DFT results

According to transition-state theory on rev-vdW-DF2//r²SCAN+rVV10, MoF6 adsorbed on a full inhibitor layer of pyridine (bound by pyridine → C5H4N* + ½ H2; 4.7 per nm²) on clean (110) surface of tungsten (1.48 nm² supercell, gas pressure 10 Pa) (remark: not checked against measurements; each molecule is taken to wait as the bound ion; the adsorbed precursor is ionized, so this holds only at about one per cell; with estimated vibrations) has a log10 θ_mol,eq (fractional, non-reactive) at 400 °C of 0.0.
At the transition-state theory on rev-vdW-DF2//r²SCAN+rVV10 level, (dimethylamino)trimethylsilane adsorbed on wurtzite-structure (B4) CoO(0001) with 5.7 bridging OH per nm², standing in for the native oxide of cobalt (1.40 nm² supercell, gas pressure 10 Pa) (remark: not checked against measurements; this method nearly closes the oxide's gap) shows a log10 θ_mol,eq (fractional, non-reactive) at 250 °C of -7.7.
According to transition-state theory on rev-vdW-DF2//r²SCAN+rVV10, MoCl5 adsorbed on a full inhibitor layer of butylamine (bound by BuNH2 → C4H10N* + ½ H2; 5.9 per nm²) on bare Mo(110) (1.54 nm² cell, gas at 10 Pa) (remark: not checked against measurements; each molecule is taken to wait as the bound ion; it binds more strongly between the inhibitors; the adsorbed precursor is ionized, so this holds only at about one per cell; with estimated vibrations) has a log10 θ_mol,eq (fractional, non-reactive) at 400 °C of -3.9.
At the transition-state theory on r²SCAN+rVV10 level, tetrakis(dimethylamido)titanium adsorbed on a full inhibitor layer of aniline (bound by aniline + OH* → C6H6N* + H2O; 2.7 per nm²) on amorphous TiO2 with 4.1 OH/nm² (1.46 nm² supercell, gas pressure 10 Pa) (remark: not checked against measurements; it binds more strongly between the inhibitors; one patch of a glass that a learned potential made; rates may be too high at low temperature; with estimated vibrations) shows a log10 θ_mol,eq (fractional, non-reactive) at 250 °C of -4.8.
According to transition-state theory on optB88-vdW//r²SCAN+rVV10, RuO4 adsorbed on clean (111) surface of platinum (1.07 nm² supercell, gas pressure 10 Pa) (remark: not checked against measurements; a structure isn't fully relaxed; its electronic state is in doubt) has a log10 θ_mol,eq (fractional, non-reactive) at 250 °C of 0.0.
According to transition-state theory on HSE06-D3(BJ)//r²SCAN+rVV10, MoO2Cl2 adsorbed on a full inhibitor layer of 1,2,4-triazole (bound by triazole + NH2* → C2H2N3* + NH3; 3.4 per nm²), less one molecule per cell, on amorphous Si3N4 film surface with NH2 and NH site densities of 4.3 and 4.3 nm⁻², respectively (1.16 nm² supercell, gas pressure 10 Pa) (remark: not checked against measurements; one patch of a glass that a learned potential made; the slab has a lower form; with estimated vibrations) has a log10 θ_mol,eq (fractional, non-reactive) at 400 °C of -3.1.
At the transition-state theory on HSE06-D3(BJ)//r²SCAN+rVV10 level, Mo(CO)6 adsorbed on a full inhibitor layer of butyl(dimethylamino)dimethylsilane (bound by SiMe2(nBu)(NMe2) + H* → SiC6H15* + C2H7N; 2.7 per nm²) on amorphous Al2O3 with 7.2 OH/nm² (1.11 nm² supercell, gas pressure 10 Pa) (remark: not checked against measurements; one patch of a glass that a learned potential made; the slab has a lower form; with estimated vibrations) shows a log10 θ_mol,eq (fractional, non-reactive) at 250 °C of -8.6.
According to transition-state theory on ωB97M-V//r²SCAN+rVV10, (dimethylamino)trimethylsilane adsorbed on (101) face of α-cristobalite (SiO2) bearing 4.9 OCH3 groups per square nanometer (1.63 nm² supercell, gas pressure 10 Pa) (remark: not checked against measurements; a lower, reacted state exists) has a log10 θ_mol,eq (fractional, non-reactive) at 250 °C of -9.1.
At the transition-state theory on HSE06-D3(BJ)//r²SCAN+rVV10 level, tetrakis(tert-butoxo)hafnium adsorbed on a full inhibitor layer of ethanol (bound by EtOH + OH* → C2H5O* + H2O; 5.9 per nm²) on amorphous HfO2 with 6.7 OH/nm² (1.19 nm² supercell, gas pressure 10 Pa) (remark: not checked against measurements; crowded by its periodic images; one patch of a glass that a learned potential made; with estimated vibrations) shows a log10 θ_mol,eq (fractional, non-reactive) at 250 °C of -7.3.
At the transition-state theory on optB88-vdW//r²SCAN+rVV10 level, H2O adsorbed on a full inhibitor layer of (dimethylamino)trimethylsilane (bound by SiMe3(NMe2) → SiC5H14N* + ½ H2; 1.9 per nm²) on clean (0001) surface of ruthenium (1.57 nm² supercell, gas pressure 10 Pa) (remark: r2SCAN+rVV10 missed its lab check on layers' densities and losses) shows a log10 θ_mol,eq (fractional, non-reactive) at 250 °C of -8.0.
According to transition-state theory on optB88-vdW//r²SCAN+rVV10, SiH3Cl adsorbed on clean Ge(100)-p(2×2) with buckled dimers (1.28 nm² supercell, gas pressure 10 Pa) (remark: not checked against measurements) has a log10 θ_mol,eq (fractional, non-reactive) at 250 °C of -7.1.
According to transition-state theory on r²SCAN+rVV10, RuO4 adsorbed on a full inhibitor layer of HCOOH (bound by HCOOH → CHO2* + ½ H2; 5.6 per nm²) on clean TiN(100) (1.78 nm² supercell, gas pressure 10 Pa) (remark: not checked against measurements; its electronic state is in doubt; the adsorbed precursor is ionized, so this holds only at about one per cell; with estimated vibrations) has a log10 θ_mol,eq (fractional, non-reactive) at 250 °C of -3.0.